Relaxed structures from a DFT study of an O vacancy near the interface of monoclinic ZrO2(001) on amorphous SiO2

They can include metastable forms and reference structures, such as a clean host or a free molecule. Learned potentials proposed many of the starting structures, and made any amorphous part.

A periodic cell (O177Si39Zr50), relaxed in r2SCAN:
266
Lattice="11.5549 0 0 0.1303 11.6515 0 0 0 26.6745" pbc="T T T"
O 3.467 11.402 0.036
O 10.591 1.851 0.098
O 0.569 4.111 0.058
O 2.91 8.702 0.084
O 8.108 8.897 0.095
O 1.189 6.79 0.199
O 6.212 4.175 0.289
O 0.562 9.336 0.421
O 2.808 2.279 0.503
O 7.508 0.264 0.605
O 9.781 5.324 0.596
Zr 5.742 11.472 0.665
O 5.483 7.064 0.767
Zr 3.553 6.802 0.999
Zr 10.093 9.072 1.008
Zr 0.805 2.246 1.225
Zr 7.854 4.525 1.186
Zr 9.197 0.785 1.389
Zr 4.791 3.2 1.383
Zr 2.44 10.176 1.537
Zr 0.143 5.606 1.587
Zr 6.889 8.02 1.655
O 1.202 0.297 1.763
O 8.389 2.707 1.802
O 3.674 4.905 1.77
O 5.957 9.794 1.894
O 10.766 7.433 2.023
O 5.521 1.442 2.362
O 10.205 10.754 2.397
O 7.817 6.195 2.458
O 0.925 3.796 2.559
O 3.328 8.434 2.573
O 8.699 8.711 2.74
O 10.916 1.738 2.755
O 6.358 4.03 2.826
O 1.761 6.313 2.812
O 3.917 11.039 2.75
O 3.564 2.851 3.241
O 1.249 9.795 3.246
O 8.201 0.548 3.28
O 10.447 5.165 3.276
O 5.943 7.624 3.49
Zr 7.217 2.311 3.701
Zr 2.661 4.636 3.73
Zr 9.588 7.018 3.743
Zr 0.359 11.643 3.675
Zr 4.898 9.412 3.757
Zr 4.021 1.05 4.027
Zr 1.803 7.992 4.134
Zr 8.745 10.38 4.104
Zr 10.959 3.371 4.174
Zr 6.388 5.715 4.172
O 1.967 0.755 4.427
O 8.945 3.038 4.534
O 4.38 5.404 4.502
O 6.729 10.081 4.49
O 11.341 7.589 4.598
O 5.911 1.32 5.047
O 1.322 3.652 5.13
O 8.29 5.967 5.136
O 10.632 10.634 5.057
O 3.682 8.305 5.175
O 11.263 1.464 5.372
O 6.676 3.797 5.414
O 2.104 6.11 5.443
O 9.052 8.438 5.411
O 4.431 10.797 5.362
O 3.626 2.064 5.92
O 1.382 9.063 5.922
O 8.352 11.405 5.94
O 10.586 4.412 5.995
O 6.014 6.647 6.072
Zr 1.617 1.731 6.33
Zr 6.344 11.035 6.333
Zr 8.557 4.071 6.393
Zr 3.974 6.39 6.419
Zr 10.957 8.669 6.388
Zr 9.986 0.406 6.734
Zr 5.363 2.756 6.738
Zr 0.787 5.089 6.818
Zr 7.768 7.391 6.818
Zr 3.142 9.717 6.769
O 2.188 11.53 7.09
O 9.071 2.249 7.189
O 4.427 4.562 7.19
O 6.801 9.191 7.151
O 11.437 6.903 7.288
O 6.252 1.05 7.69
O 10.965 10.355 7.675
O 1.662 3.371 7.753
O 8.64 5.693 7.81
O 4.035 8.014 7.803
O 0.115 1.274 8.002
O 7.087 3.633 8.043
O 4.836 10.585 7.974
O 2.481 5.942 8.091
O 9.445 8.236 8.09
O 8.871 0.061 8.549
O 2.004 9.348 8.532
O 4.294 2.43 8.575
O 11.23 4.727 8.672
O 6.706 7.071 8.73
Zr 1.105 11.186 8.941
Zr 7.981 1.875 8.964
Zr 3.352 4.228 9.037
Zr 5.718 8.867 9.002
Zr 10.318 6.555 9.14
Zr 4.735 0.591 9.329
Zr 0.158 2.905 9.424
Zr 9.451 9.905 9.396
Zr 7.158 5.237 9.483
Zr 2.513 7.605 9.5
O 2.731 0.214 9.737
O 7.46 9.573 9.8
O 5.146 4.903 9.936
O 9.718 2.412 9.958
O 0.539 7.138 9.99
O 6.63 0.835 10.305
O 11.331 10.198 10.253
O 2.027 3.186 10.363
O 4.445 7.789 10.449
O 9.021 5.409 10.463
O 0.47 0.978 10.617
O 7.4 3.302 10.598
O 5.19 10.297 10.577
O 2.862 5.624 10.699
O 9.773 7.956 10.813
O 4.344 1.628 11.126
O 2.116 8.928 11.155
O 9.027 11.053 11.187
O 11.333 3.897 11.325
Zr 2.326 1.203 11.611
O 6.755 6.171 11.608
Zr 9.282 3.644 11.673
Zr 4.747 5.952 11.712
Zr 7.117 10.532 11.682
Zr 0.11 8.319 11.785
Zr 6.169 2.208 11.852
Zr 10.817 11.635 11.904
Zr 3.869 9.535 11.961
Zr 1.562 4.623 12.1
O 3.054 11.229 12.431
Zr 8.48 7.085 12.482
O 7.602 8.83 12.47
O 5.027 3.86 12.577
O 1.48 6.936 12.629
O 11.053 9.913 12.765
O 9.692 1.657 12.916
O 2.56 2.904 12.935
O 7.253 0.679 12.958
O 7.657 3.091 13.13
O 4.014 7.783 13.088
O 0.692 0.628 13.232
O 9.437 4.966 13.18
O 5.501 10.6 13.158
O 10.575 7.113 13.283
O 3.304 5.45 13.355
Si 4.022 3.095 13.626
O 4.778 1.583 13.691
Si 8.285 1.717 13.735
O 0.48 4.828 13.725
Si 2.724 6.941 13.659
Si 10.674 5.619 14.025
Si 5.045 0.034 14.313
O 1.576 9.873 14.329
O 8.171 6.995 14.48
Si 0.83 11.351 14.546
O 3.932 3.561 15.126
O 2.276 7.453 15.136
O 3.939 11.093 15.132
O 10.873 11.097 15.127
O 8.204 1.682 15.359
O 6.14 0.234 15.472
O 10.492 5.398 15.623
Si 1.602 8.852 15.611
O 9.045 9.195 15.658
O 1.525 0.36 15.797
Si 8.345 7.731 15.892
O 11.614 8.733 16.071
Si 10.436 9.867 16.102
Si 6.893 1.375 16.318
Si 2.927 11.17 16.371
O 5.993 2.722 16.534
Si 4.605 3.58 16.581
O 6.893 7.888 16.565
O 2.475 9.642 16.741
O 4.788 5.144 16.928
O 9.201 6.981 17.078
Si 10.394 5.894 17.158
O 3.442 0.279 17.629
O 3.495 2.937 17.555
O 0.248 6.559 17.602
O 10.31 10.463 17.583
O 7.221 0.757 17.775
O 4.664 7.726 17.756
Si 6.165 8.358 17.911
O 6.371 9.953 17.983
Si 4.271 6.176 18.072
O 10.132 4.751 18.321
O 2.693 6.048 18.31
Si 3.079 1.651 18.424
O 1.504 1.635 18.756
Si 7.074 11.162 18.802
Si 1.237 6.432 18.869
Si 10.126 10.715 19.155
O 6.726 7.762 19.326
O 5.074 5.712 19.395
O 8.525 10.795 19.452
O 10.781 0.417 19.552
O 3.992 1.72 19.738
O 1.308 7.827 19.665
Si 10.824 4.433 19.788
O 0.65 5.284 19.848
Si 0.386 1.476 19.923
O 11.182 2.885 20.045
O 10.826 9.508 19.988
O 5.992 11.484 19.96
Si 6.233 6.492 20.2
O 7.485 5.523 20.456
Si 0.719 9.027 20.544
O 1.818 10.232 20.507
Si 4.834 0.793 20.75
O 9.881 4.846 21.04
O 1.182 1.006 21.281
O 5.822 1.753 21.579
O 5.563 6.881 21.635
Si 2.209 11.335 21.648
O 3.815 11.644 21.612
Si 8.414 5.002 21.673
O 5.307 4.262 22.09
O 0.545 8.578 22.097
O 7.807 3.563 22.195
Si 6.289 3.022 22.439
Si 5.119 5.752 22.71
O 8.393 6.114 22.871
O 1.738 10.686 23.084
O 3.608 5.863 23.211
Si 0.776 9.402 23.468
O 6.094 2.502 23.969
O 6.072 5.871 24.016
O 10.91 9.87 24.072
Si 7.505 6.578 24.166
O 7.287 8.174 24.337
O 10.246 0.701 24.381
O 1.692 4.729 24.418
O 11.27 3.067 24.491
O 8.404 10.478 24.538
O 3.561 1.437 24.623
Si 3.215 5.186 24.639
O 1.38 8.429 24.615
O 10.805 5.642 24.919
Si 9.927 10.864 24.865
Si 4.83 2.442 24.954
O 4.138 3.894 25.006
Si 0.299 4.447 25.139
Si 11.184 1.663 25.245
Si 7.418 9.455 25.335
O 8.23 6.038 25.521
O 1.137 1.113 25.678
O 3.456 6.222 25.806
O 6.071 10.213 25.777
Si 2.771 1.094 26.004
Si 9.812 6.453 25.984
Si 1.432 8.257 26.218
O 5.262 1.826 26.409
O 10.063 10.849 26.483

A periodic cell (O177Si39Zr50, charge +1, net moment 1 μB), relaxed in r2SCAN:
266
Lattice="11.5549 0 0 0.1303 11.6515 0 0 0 26.6745" pbc="T T T"
O 10.665 1.859 0.08
O 8.306 8.833 0.06
O 3.554 11.358 0.07
O 2.86 8.599 0.162
O 6.177 4.187 0.358
O 0.558 9.348 0.409
O 2.852 2.245 0.524
O 9.704 4.968 0.522
O 7.543 0.27 0.632
O 5.626 7.11 0.654
Zr 5.779 11.469 0.715
Zr 3.746 6.842 1.054
Zr 10.154 9.242 1.142
Zr 0.848 2.236 1.25
Zr 7.763 4.481 1.343
Zr 9.21 0.844 1.415
Zr 4.752 3.168 1.425
Zr 0.105 5.628 1.468
Zr 2.456 10.16 1.569
Zr 6.977 8.057 1.663
O 1.246 0.298 1.812
O 3.747 4.951 1.834
O 10.567 7.361 1.825
O 8.354 2.667 1.875
O 6.031 9.809 1.95
O 5.51 1.433 2.398
O 10.23 10.797 2.44
O 0.91 3.817 2.527
O 7.821 6.217 2.484
O 3.362 8.432 2.601
O 1.696 6.34 2.715
O 10.932 1.739 2.763
O 8.716 8.758 2.793
O 3.932 11.016 2.78
O 6.34 4.01 2.906
O 3.513 2.847 3.237
O 10.425 5.174 3.219
O 1.226 9.778 3.22
O 8.204 0.535 3.31
O 5.905 7.596 3.426
Zr 0.249 0.013 3.718
Zr 2.629 4.668 3.705
Zr 9.576 6.999 3.74
Zr 7.221 2.285 3.776
Zr 4.917 9.412 3.794
Zr 4.016 1.053 4.061
Zr 1.807 7.985 4.133
Zr 10.956 3.401 4.168
Zr 6.361 5.731 4.22
Zr 8.732 10.392 4.182
O 1.98 0.735 4.46
O 4.355 5.397 4.53
O 11.325 7.638 4.515
O 8.948 3.042 4.552
O 6.733 10.048 4.553
O 5.902 1.312 5.082
O 1.315 3.67 5.115
O 8.28 5.983 5.14
O 10.635 10.654 5.083
O 3.686 8.312 5.19
O 11.272 1.482 5.381
O 2.079 6.136 5.403
O 9.057 8.444 5.436
O 4.433 10.807 5.385
O 6.682 3.797 5.458
O 3.623 2.084 5.926
O 1.379 9.071 5.9
O 10.58 4.447 5.97
O 8.342 11.428 5.979
O 5.998 6.679 6.072
Zr 1.614 1.747 6.356
Zr 8.558 4.081 6.423
Zr 3.953 6.403 6.432
Zr 10.956 8.689 6.39
Zr 6.327 11.042 6.386
Zr 9.993 0.425 6.769
Zr 5.355 2.771 6.777
Zr 0.777 5.101 6.822
Zr 7.77 7.408 6.845
Zr 3.132 9.726 6.787
O 2.185 11.544 7.103
O 9.08 2.27 7.212
O 4.433 4.584 7.21
O 6.802 9.203 7.181
O 11.425 6.915 7.261
O 6.244 1.061 7.721
O 10.961 10.358 7.685
O 1.654 3.385 7.753
O 8.635 5.704 7.817
O 4.027 8.024 7.817
O 0.113 1.284 8.016
O 4.827 10.594 7.993
O 7.087 3.64 8.071
O 2.466 5.957 8.074
O 9.441 8.245 8.099
O 1.987 9.356 8.527
O 8.88 0.08 8.57
O 4.278 2.444 8.59
O 11.22 4.74 8.659
O 6.703 7.082 8.74
Zr 7.98 1.888 8.996
Zr 5.715 8.878 9.03
Zr 1.105 11.198 8.964
Zr 3.346 4.248 9.052
Zr 10.311 6.57 9.15
Zr 4.728 0.605 9.361
Zr 0.15 2.923 9.442
Zr 9.447 9.912 9.419
Zr 7.151 5.251 9.509
Zr 2.51 7.621 9.516
O 2.726 0.225 9.755
O 7.454 9.595 9.811
O 5.137 4.913 9.949
O 9.717 2.428 9.975
O 0.533 7.155 9.985
O 6.627 0.855 10.329
O 11.33 10.216 10.267
O 2.022 3.207 10.37
O 9.021 5.43 10.47
O 4.444 7.804 10.461
O 0.466 0.999 10.629
O 7.402 3.319 10.623
O 5.186 10.316 10.593
O 2.855 5.65 10.696
O 9.768 7.985 10.807
O 4.339 1.645 11.143
O 2.117 8.95 11.151
O 9.025 11.069 11.202
O 11.329 3.922 11.326
Zr 2.318 1.225 11.634
O 6.749 6.18 11.608
Zr 9.279 3.659 11.697
Zr 4.741 5.969 11.726
Zr 7.113 10.556 11.703
Zr 0.105 8.345 11.789
Zr 10.682 0.007 11.922
Zr 6.166 2.227 11.88
Zr 3.867 9.558 11.981
Zr 1.558 4.646 12.111
O 3.049 11.249 12.443
Zr 8.472 7.103 12.486
O 7.584 8.843 12.469
O 5.022 3.881 12.588
O 1.475 6.962 12.629
O 11.05 9.934 12.774
O 9.689 1.684 12.928
O 2.556 2.929 12.948
O 7.255 0.701 12.978
O 4.009 7.801 13.096
O 0.694 0.654 13.24
O 7.654 3.113 13.153
O 9.431 4.992 13.187
O 5.499 10.629 13.169
O 10.566 7.14 13.272
O 3.294 5.472 13.355
Si 4.018 3.121 13.643
O 4.77 1.606 13.71
O 0.471 4.853 13.725
Si 2.716 6.964 13.666
Si 8.285 1.739 13.758
Si 10.67 5.653 14.025
Si 5.044 0.056 14.334
O 1.577 9.9 14.334
O 8.152 7.013 14.472
Si 0.835 11.38 14.557
O 3.942 3.609 15.136
O 2.266 7.475 15.14
O 3.943 11.097 15.144
O 10.876 11.131 15.131
O 8.208 1.702 15.38
O 6.139 0.263 15.49
O 10.495 5.456 15.621
Si 1.592 8.876 15.614
O 9.039 9.221 15.615
O 1.535 0.387 15.803
Si 8.322 7.771 15.875
O 11.601 8.756 16.055
Si 10.423 9.89 16.088
Si 6.893 1.402 16.338
Si 2.928 11.185 16.383
O 5.996 2.752 16.545
O 6.87 7.962 16.535
Si 4.61 3.611 16.595
O 2.459 9.662 16.751
O 4.798 5.17 16.959
O 9.164 7.018 17.069
Si 10.371 5.947 17.153
O 3.45 0.295 17.635
O 3.493 2.957 17.552
O 0.206 6.632 17.624
O 10.274 10.461 17.576
O 4.65 7.763 17.744
O 7.214 0.788 17.797
Si 6.147 8.402 17.893
O 6.339 9.996 18.002
Si 4.247 6.218 18.072
O 10.117 4.78 18.29
O 2.664 6.091 18.269
Si 3.073 1.671 18.418
O 1.495 1.644 18.728
Si 7.06 11.193 18.822
Si 1.22 6.465 18.865
Si 10.108 10.721 19.148
O 6.728 7.782 19.293
O 5.01 5.781 19.43
O 10.772 0.421 19.531
O 8.511 10.807 19.463
O 3.972 1.748 19.742
Si 10.82 4.443 19.742
O 1.309 7.836 19.701
O 0.647 5.288 19.818
Si 0.371 1.49 19.887
O 11.159 2.895 19.993
O 10.816 9.518 19.982
O 5.99 11.528 19.991
Si 6.224 6.53 20.177
O 7.459 5.527 20.406
O 1.804 10.256 20.517
Si 0.707 9.05 20.55
Si 4.812 0.831 20.762
O 9.873 4.85 20.994
O 1.163 1.045 21.255
O 3.661 0.031 21.624
O 5.78 1.809 21.599
Si 8.408 5.025 21.608
O 5.625 6.936 21.643
Si 2.183 11.379 21.639
O 5.284 4.317 22.137
O 0.522 8.619 22.112
O 7.789 3.616 22.192
Si 6.273 3.07 22.451
Si 5.176 5.825 22.73
O 8.446 6.172 22.786
O 1.681 10.759 23.084
O 3.71 6.022 23.321
Si 0.782 9.438 23.475
O 6.117 2.539 23.987
O 6.17 5.921 24.008
Si 7.58 6.677 24.069
O 10.912 9.802 24.169
O 1.79 4.785 24.303
O 7.349 8.253 24.287
O 10.332 0.667 24.376
O 0.042 2.885 24.428
O 1.476 8.508 24.602
O 8.426 10.542 24.584
O 3.596 1.454 24.658
Si 3.286 5.237 24.674
O 10.799 5.314 24.786
Si 9.959 10.871 24.898
Si 4.865 2.465 24.983
O 4.184 3.929 25.042
Si 0.495 4.309 25.061
Si 11.314 1.558 25.26
O 8.345 6.184 25.423
Si 7.504 9.457 25.367
Si 9.43 4.995 25.579
O 1.211 0.944 25.757
O 3.35 6.184 25.939
O 6.15 10.138 25.889
Si 2.841 1.043 26.036
Si 1.401 8.24 26.191
O 5.297 1.831 26.435
O 10.089 10.911 26.522
O 0.861 6.798 26.645
O 0.699 4.081 26.671

A periodic cell (O177Si39Zr50, charge +1, net moment 1 μB), relaxed in r2SCAN:
266
Lattice="11.5549 0 0 0.1303 11.6515 0 0 0 26.6745" pbc="T T T"
O 0.599 4.083 0.005
O 8.338 8.774 0.045
O 3.537 11.363 0.039
O 10.627 1.819 0.069
O 2.963 8.48 0.192
O 6.227 4.192 0.319
O 5.749 7.186 0.425
O 2.849 2.27 0.539
O 9.773 5.247 0.527
O 7.525 0.311 0.615
O 0.637 9.499 0.713
Zr 5.78 11.457 0.69
Zr 0.825 2.238 1.239
Zr 7.842 4.52 1.242
Zr 10.329 9.229 1.155
Zr 4.047 6.981 1.314
Zr 9.209 0.82 1.405
Zr 4.791 3.201 1.41
Zr 0.18 5.64 1.543
Zr 2.35 10.133 1.494
Zr 7.057 8.072 1.604
O 1.269 0.348 1.837
O 8.41 2.714 1.82
O 3.818 5.043 1.787
O 6.054 9.791 1.92
O 10.677 7.376 1.953
O 5.538 1.472 2.372
O 0.954 3.824 2.53
O 7.822 6.242 2.471
O 10.24 10.808 2.471
O 3.304 8.504 2.607
O 10.924 1.767 2.757
O 6.386 4.035 2.848
O 1.74 6.35 2.776
O 8.726 8.739 2.808
O 3.988 11.048 2.774
O 5.597 7.433 3.083
O 3.566 2.899 3.216
O 10.437 5.158 3.223
O 8.184 0.538 3.288
O 1.292 9.854 3.35
Zr 0.265 0.039 3.729
Zr 7.228 2.305 3.735
Zr 2.639 4.671 3.735
Zr 9.597 7.005 3.757
Zr 4.893 9.453 3.752
Zr 4.029 1.074 4.03
Zr 10.961 3.4 4.17
Zr 6.358 5.718 4.167
Zr 1.792 8.023 4.168
Zr 8.747 10.393 4.164
O 1.998 0.801 4.456
O 8.953 3.039 4.545
O 6.734 9.959 4.537
O 4.371 5.356 4.55
O 11.336 7.624 4.576
O 5.917 1.328 5.053
O 1.321 3.69 5.12
O 8.264 5.982 5.118
O 10.635 10.661 5.097
O 3.689 8.338 5.172
O 11.281 1.49 5.385
O 6.678 3.825 5.423
O 2.107 6.142 5.435
O 9.064 8.443 5.445
O 4.446 10.825 5.373
O 3.637 2.115 5.917
O 5.994 6.792 5.948
O 8.335 11.433 5.949
O 10.581 4.458 5.971
O 1.383 9.047 5.966
Zr 1.633 1.756 6.356
Zr 8.561 4.087 6.405
Zr 3.971 6.415 6.425
Zr 10.951 8.69 6.421
Zr 6.332 11.039 6.364
Zr 9.991 0.426 6.762
Zr 5.364 2.784 6.759
Zr 0.782 5.111 6.831
Zr 7.763 7.417 6.826
Zr 3.144 9.737 6.787
O 2.19 11.551 7.095
O 9.079 2.27 7.2
O 4.481 4.621 7.228
O 6.828 9.226 7.198
O 11.432 6.917 7.29
O 6.242 1.065 7.699
O 10.963 10.368 7.697
O 1.664 3.396 7.752
O 8.629 5.717 7.796
O 4.034 8.033 7.806
O 0.115 1.289 8.014
O 4.836 10.597 7.986
O 7.095 3.643 8.054
O 2.476 5.96 8.088
O 9.443 8.249 8.108
O 2.014 9.375 8.55
O 8.863 0.072 8.555
O 4.284 2.455 8.573
O 11.219 4.738 8.66
O 6.667 7.066 8.694
Zr 7.981 1.89 8.984
Zr 5.716 8.884 9.025
Zr 1.104 11.203 8.964
Zr 3.355 4.258 9.054
Zr 10.314 6.57 9.156
Zr 4.73 0.616 9.345
Zr 0.154 2.924 9.438
Zr 9.445 9.918 9.423
Zr 7.149 5.252 9.494
Zr 2.511 7.625 9.517
O 2.728 0.24 9.743
O 7.458 9.563 9.835
O 9.717 2.422 9.968
O 5.145 4.904 9.964
O 0.536 7.151 9.998
O 6.625 0.856 10.316
O 11.329 10.218 10.269
O 2.023 3.214 10.365
O 9.016 5.419 10.45
O 4.445 7.809 10.457
O 0.468 0.998 10.632
O 7.399 3.319 10.61
O 5.186 10.321 10.59
O 2.865 5.651 10.708
O 9.772 7.974 10.822
O 4.339 1.657 11.129
O 2.114 8.941 11.166
O 9.022 11.075 11.197
O 11.327 3.921 11.323
Zr 2.321 1.225 11.626
O 6.754 6.198 11.602
Zr 9.276 3.659 11.685
Zr 4.747 5.966 11.734
Zr 7.112 10.553 11.706
Zr 0.106 8.337 11.803
Zr 10.683 0.005 11.924
Zr 6.164 2.23 11.869
Zr 3.869 9.553 11.976
Zr 1.556 4.647 12.111
O 3.046 11.247 12.431
Zr 8.472 7.11 12.502
O 7.603 8.859 12.501
O 5.025 3.881 12.603
O 1.477 6.952 12.645
O 11.043 9.93 12.777
O 9.686 1.68 12.928
O 2.553 2.926 12.937
O 7.248 0.703 12.971
O 7.653 3.115 13.14
O 4.015 7.79 13.091
O 9.43 4.993 13.176
O 5.492 10.62 13.172
O 0.684 0.641 13.25
O 10.568 7.137 13.294
O 3.298 5.461 13.369
Si 4.01 3.113 13.642
O 4.768 1.599 13.692
O 0.467 4.843 13.727
Si 2.724 6.955 13.674
Si 8.279 1.742 13.752
Si 10.666 5.641 14.03
Si 5.036 0.056 14.328
O 1.576 9.89 14.339
O 8.149 6.998 14.486
Si 0.823 11.365 14.566
O 3.896 3.551 15.148
O 2.29 7.471 15.149
O 3.928 11.118 15.143
O 10.868 11.098 15.147
O 8.194 1.71 15.375
O 6.132 0.263 15.483
O 10.485 5.421 15.625
Si 1.607 8.869 15.621
O 9.048 9.181 15.672
O 1.515 0.378 15.815
Si 8.317 7.734 15.901
O 11.619 8.728 16.068
Si 10.437 9.857 16.114
Si 6.881 1.403 16.333
Si 2.92 11.193 16.388
O 5.977 2.749 16.549
O 6.859 7.928 16.548
Si 4.583 3.598 16.597
O 2.47 9.664 16.755
O 4.752 5.172 16.911
O 9.134 6.949 17.091
Si 10.352 5.89 17.164
O 3.441 0.303 17.642
O 3.488 2.963 17.594
O 0.175 6.594 17.642
O 10.32 10.432 17.605
O 4.625 7.757 17.732
O 7.208 0.78 17.789
Si 6.124 8.391 17.891
Si 4.22 6.209 18.042
O 6.333 9.985 17.983
O 10.117 4.712 18.297
O 2.64 6.085 18.273
Si 3.074 1.667 18.45
O 1.501 1.632 18.788
Si 7.06 11.177 18.806
Si 1.194 6.433 18.879
Si 10.114 10.696 19.17
O 6.684 7.783 19.304
O 5.005 5.744 19.378
O 8.51 10.79 19.446
O 10.778 0.392 19.568
O 1.268 7.796 19.727
O 3.987 1.727 19.767
Si 10.807 4.4 19.764
O 0.635 5.247 19.831
Si 0.375 1.455 19.944
O 10.79 9.492 20.03
O 5.998 11.503 19.982
O 11.159 2.86 20.063
Si 6.185 6.509 20.159
O 7.428 5.521 20.401
O 1.789 10.203 20.542
Si 0.68 9.009 20.587
Si 4.817 0.783 20.77
O 9.84 4.833 20.994
O 1.166 0.983 21.308
Si 8.371 5 21.603
O 5.527 6.892 21.608
O 3.801 11.617 21.616
O 5.773 1.732 21.655
Si 2.197 11.313 21.665
O 5.224 4.264 22.059
O 7.745 3.584 22.158
O 0.51 8.578 22.15
Si 6.234 3.048 22.433
Si 5.082 5.76 22.669
O 8.361 6.127 22.793
O 1.766 10.662 23.12
O 3.6 5.901 23.257
Si 0.909 9.319 23.528
O 6.062 2.632 23.999
O 6.037 5.86 23.972
Si 7.473 6.553 24.088
O 1.7 4.692 24.348
O 7.311 8.133 24.335
O 10.403 0.538 24.352
O 11.42 2.886 24.431
O 11.126 9.671 24.377
O 1.739 8.299 24.484
O 8.56 10.351 24.514
Si 3.188 5.19 24.648
O 3.567 1.53 24.662
O 10.733 5.363 24.733
Si 10.057 10.75 24.925
Si 4.836 2.522 25.014
Si 0.341 4.292 25.074
O 4.143 3.999 25.179
Si 11.273 1.529 25.252
Si 7.551 9.381 25.35
O 8.187 5.902 25.41
O 1.204 1.011 25.759
Si 9.764 6.098 25.799
O 3.157 6.344 25.807
Si 2.011 7.587 25.897
O 6.234 10.159 25.851
Si 2.834 1.077 26.048
O 5.285 1.85 26.434
O 10.072 10.889 26.541
O 0.794 6.822 26.612
